Simulation summary

With r2SCAN+rVV10//rev-vdW-DF2, we obtain for AlH–N(CH3)3 bond cleavage in adsorbed AlH(N(CH3)3), leaving AlH* and N(CH3)3*, on the Al/Ir-terminated (110) surface of IrAl (remark: this method puts whole depositions too far uphill; a bond is so stretched that an adsorbate may be little more than its pieces) a reaction energy for separately adsorbed reactants and products of 0.47 eV.
Calculations on a Pca2_1 ZrO2 (001) slab in vacuum (8 cation layers) (polar along c, 1×2 lateral cell, O²⁻ excess on the positive face and equal deficit on the negative face, each 1 per 53 Å²) with r2SCAN+rVV10 (remark: not checked against measurements) yield a surface energy σ (mean of both faces) of 2.13 J m⁻², a relative energy with the bulk monoclinic (P21/c) phase set to zero of 478.0 meV per cation, a parent bulk phase energy with the monoclinic (P21/c) bulk set to zero of 34.8 meV per cation and a vacuum level of the positively polarized surface relative to the negatively polarized surface of -0.15 eV.
Calculations on the reaction GeH3SiH3(g) + H* → SiH3* + GeH4(g) (exchange with a surface group; the two bonds swap partners) at a surface Ge atom next to Ge on 2×1-reconstructed silicon (001) surface passivated with hydrogen (in-plane supercell area of 2.36 nm²) with HSE06-D3(BJ)//r2SCAN+rVV10 (remark: not checked against measurements) yield an adsorption energy prior to reaction (negative values indicate binding) of -0.52 eV, a ΔE from infinitely separated reactants to infinitely separated products of -0.37 eV, an energy change on going from infinitely separated reactants to surface-bound products, before any desorb of -0.63 eV and an energy of desorption of the volatile reaction product of 0.25 eV.
With r2SCAN on r2SCAN+rVV10 geometries, we obtain for a Pt atom (bonded to 4 C, and to Ti of the surface) of intact adsorbed Pt(MeCp)Me3 on bare TiN(100) surface (0.86 nm⁻² coverage) (remark: partly dissociated, with a bond stretched by over 18%) a ground-state Bader charge of Pt of 0.18 e, a final-state partial charge on Pt from Bader analysis, including the charge of the core hole of 0.24 e and a change in adsorbate Bader electron population from the ground state to the core-hole state (overestimates electron transfer) of 0.58.
With r2SCAN+rVV10//rev-vdW-DF2, we obtain for Al(CH3)2 on Al/Ni-terminated NiAl(110) with preadsorbed Cp (2.4 nm⁻²) (in-plane cell area 1.64 nm²) (remark: the same calculation in rev-vdW-DF2 missed its lab check on clean surfaces; the search may have missed a lower arrangement of the layer) a formation energy relative to Al(s), CH4(g) and H2(g) of 0.14 eV.
Calculations on the initial uptake of tetrakis(dimethylamido)hafnium after the inhibitor bis(dimethylamino)dimethylsilane (100 Pa; a full layer wherever it stays) on clean (111) surface of platinum in comparison with amorphous HfO2 bearing 6.7 OH per square nanometer (precursor partial pressure 10 Pa) with transition-state theory on rev-vdW-DF2//r2SCAN+rVV10 (no better than guessing on published processes) (remark: this method missed its lab check on sticking probabilities; first steps on ideal surfaces, not a film's selectivity; one patch of a glass that a learned potential made; the limits are for a further step that takes 1 s or no time; this approach missed its lab check on selectivity; uptake on HfO2 is rough; uptake on Pt(111) may be too high) yield a lower limit of log_10[R_uptake(Pt(111))/R_uptake(HfO2)] at 150 °C of 7.5, a lower limit of log_10[R_uptake(Pt(111))/R_uptake(HfO2)] at 250 °C of 6.3, a lower limit of log_10[R_uptake(Pt(111))/R_uptake(HfO2)] at 350 °C of 5.5, an upper limit of log10 of the uptake rate on Pt(111) over that on HfO2 at 150 °C of 15.1, an upper limit of log10 of the uptake rate on Pt(111) over that on HfO2 at 250 °C of 12.5 and an upper limit of log10 of the uptake rate on Pt(111) over that on HfO2 at 350 °C of 10.8.
Calculations on the reaction Al(N(CH3)2)I* → Al(N(CH3)2)* + I* on Al-terminated Al3Ta(110) with rev-vdW-DF2 (remark: this method missed its lab check) yield a transition-state energy relative to the adsorbed reactant of 0.67 eV.
Calculations on the splitting of the silicon model compound Si(SiH3)2F-SiH3 at the Si-Si bond by the HF2⁻ anion in water (plus 3 explicit H2O, etchant conc. 1 M, proceeding associatively) with ωB97M-V/C-PCM//B3LYP-D4 (remark: this method missed its lab check; no saddle was found, so a constrained structure stands in for it) yield a Gibbs free energy change at 25 °C from the separated reactants to transition state 1 (Si-F bond-forming step) of 48.0 kJ/mol.
With r2SCAN+rVV10, we obtain for a 6-atom Ti cluster on Ir(111) (lowest flat-lying form) a minimum Ti-Ti interatomic distance in the cluster of 2.93 Å, a closest contact with a surface Ir atom of 2.30 Å, a Bader net charge on the supported cluster (positive = electron-deficient) of 6.15 e, a μ_spin(cluster), Hirshfeld of 2.0 Bohr magnetons and an adhesion energy from a single-point free-cluster reference at the supported geometry (positive if bound) of 26.93 eV.
Calculations on the aqueous-phase deprotonation step [Ni(C3H2O4)(H2O)4] → [Ni(C3H2O4)(OH)(H2O)3]⁻ + H⁺ (ligand, in any protonation state: malonate) with PBE0-D3(BJ)/SMD//B3LYP-D4 with 12 explicit outer waters (remark: the same calculation in ωB97M-V/SMD missed its lab check; the method's mean absolute error on like measurements is 2.2 log units) yield an acidity constant pK_a at 25 °C of 7.9.
With binary-encounter-Bethe (BEB) theory on Hartree-Fock orbitals with an ωB97M-V threshold, we obtain for gaseous RhO (name: rhodium monoxide) (remark: not checked against measurements; Hartree-Fock's electronic state may differ from DFT's) a maximum total electron ionization cross section σ_max of 7.37 Å² and an incident electron energy at maximum ionization cross section of 83 eV.
Calculations on the etch reaction LiF(s) + NH3(g) → LiF(NH3)(g) of bulk LiF (space group Fm-3m) with HSE06-D3(BJ)//r2SCAN+rVV10 (remark: only r2SCAN+rVV10 has a lab check's verdict) yield a ΔE_overall per atom removed of 2.22 eV.
Calculations on the Pt interstitial in Si (minimum-energy configuration at every charge state) with r²SCAN yield a relaxation volume at charge +1, Fermi level at the top of the valence band of 15.0 Å³, a relaxation volume of the defect with charge +1, electron chemical potential at the CBM of 12.2 Å³, a minimum dE_f/dε over defect orientations for biaxial tensile strain in the (001) plane, q = +1, EF at the VBM of -130 meV/%, a (dE_f/dε_∥)_max over orientations, (001) biaxial strain, tension positive, q = +1, EF = E_VBM of -84 meV/%, a strain derivative of the defect formation energy for uniaxial stress along [110] (tensile strain positive), charge state +1, EF at the VBM, minimum over defect orientations of -68 meV/% and a strain coefficient of the formation energy (tension positive) for uniaxial loading along [110] with free lateral relaxation, most positive over orientations, charge +1, Fermi level at EV of -17 meV/%.
Calculations on B2 RuTi (at the r2SCAN equilibrium geometry) with PBEsol + Boltzmann transport with a constant relaxation time (remark: the same calculation in r2SCAN missed its lab check on Hall coefficients for a constant mean free path) yield an ordinary Hall coefficient R0 in the weak-field limit at 295 K (negative for electron-like carriers) of 4.14 ×10⁻¹⁰ m³/C.
With B2GP-PLYP-D3(BJ)//ωB97X-D3(BJ), we obtain for gas-phase InH2(OH2) fragmenting into InH(OH2) and atomic hydrogen (remark: not checked against measurements) a bond dissociation energy at 0 K of 1.38 eV.
With r2SCAN+rVV10, we obtain for a C atom (bonded to O and Ru, and to Cu of the surface; one of 2 alike) of intact adsorbed tricarbonyl(1,3-cyclohexadiene)ruthenium on clean Cu(111) (1.14 nm⁻² coverage) (remark: at best metastable, as a reacted form is lower) a length of the C–O bond of 1.17 Å, a length of the C–Ru bond of 2.15 Å, a C(adsorbate)-Cu(surface) bond distance of 1.94 Å and a perpendicular height above the outermost heavy atom of the adsorbate-free substrate of 1.9 Å.
With PBEsol, we obtain for Pca21-phase Hf0.5Zr0.5O2 doped with 6.25% Al and 6.25% Ga (cation-site basis) and containing 3.12% compensating O vacancies (O-site basis) (0 GPa, one Hf14Zr14Al2Ga2O62 quasirandom supercell, lowest of the unconstrained ferroelectric switching paths found, 32 formula units) (remark: not checked against measurements; the polar phase is strongly distorted) an activation barrier for ferroelectric switching of 69.4 meV per formula unit.
Calculations on the gas-phase dissociation InMe2(OH2)⁺ → InMe(OH2) + CH3⁺ with ωB97M-V//ωB97X-D3(BJ) (remark: not checked against measurements) yield a dissociation energy (T = 0 K) of 5.79 eV.
With LDA, we obtain for antipolar orthorhombic (Pbca) HfO2 with Ti on 6.25% of the cation sites (clamped to the polar phase's (001) plane at -1% biaxial strain, in its own lowest orientation, one quasi-random Hf30Ti2O64 cell) (remark: not checked against measurements) a relative energy with respect to the ferroelectric Pca2_1 film of -22.4 meV per formula unit.
Calculations on vacancy-mediated Si diffusion in intermetallic CuAl2 (space group I4/mcm, tetragonal) (on the Al sublattice, in a pair with one Al vacancy) with optB86b-vdW on r2SCAN geometries (remark: not checked against measurements) yield an impurity–vacancy binding energy (positive if attractive) of 0.10 eV.
Calculations on gaseous GeH2MeCl⁻ (doublet, anion of: chloro(methyl)germane) with ωB97X-D3(BJ) (remark: the ion is at best metastable) yield a largest angle subtended at Ge by C and H of 106 °, a narrowest Cl–Ge–H angle of 94 °, a largest angle subtended at Ge by Cl and H of 156 ° and an angle H-Ge-H of 101 °.
Calculations on an In atom (bonded to 5 O; 3.99 Å from the defect) at an O vacancy holding two H (charge 0; as two H on metals; the missing O was bonded to 3 In and 1 Ga; nearest metals Ga at 1.9 Å, In at 2.3 Å, In at 2.3 Å, In at 2.4 Å and In at 3.5 Å) in amorphous 5:1:3 indium-gallium-zinc oxide with r²SCAN (remark: such values missed their lab check, which had only other elements; a learned potential made the glass) yield a ¹¹⁵In NMR quadrupolar coupling parameter C_Q of -175 MHz and a ηQ of 0.40.
Calculations on an O atom (bonded to 1 In, 1 Ga and 2 Zn; 3.99 Å from the defect) at interstitial H (charge -1; as a hydroxyl; nearest metals Ga at 2.4 Å, Zn at 2.5 Å, Ga at 3.1 Å, Ga at 3.6 Å and Zn at 3.6 Å) in a-InGaZnO4 at a low density of 5.24 g/cm³ with r²SCAN (remark: not checked against measurements; a learned potential made the glass; it may ionize in a larger cell; metals trap two of the electrons, and in HSE06 such forms are almost never as stable as charge +1; includes a lasting rearrangement of the glass; without the cell's charged background, about 0.2 eV higher per unit of positive charge; with the core hole its sign may differ) yield an initial-state ΔBE(O 1s) vs. the O mean in the defect-free film of -0.42 eV and an O 1s binding energy shift in the initial-state approximation, relative to the same atom without the defect of -0.31 eV.
With HSE06, we obtain for a vacant O site neighboring C incorporated on the O sublattice in polar orthorhombic HfO2 (space group Pca21, orthorhombic) (minimum-energy configuration at every charge state) (remark: not checked against measurements) a formation energy relative to the unstrained crystal at -1.5% hydrostatic volume strain, defect charge 0 of 89 meV, a formation energy relative to the unstrained crystal at +1.5% hydrostatic volume strain, defect charge 0 of -91 meV, a strain-induced shift in formation energy under -2% in-plane biaxial strain on (001), charge state q = 0 of -31 meV, a strain-induced shift in formation energy under +2% in-plane biaxial strain on (001), charge state q = 0 of -42 meV, a change in defect formation energy at -1% strain under uniaxial stress along [100], charge state 0 of -91 meV and a change in defect formation energy at +1% strain under uniaxial stress along [100], charge state 0 of 79 meV.